We ran RPBE on GaAlB2N4(11-20) (P3m1, trigonal) (5.8 Å thick) and found that its electron affinity is 2.87 eV.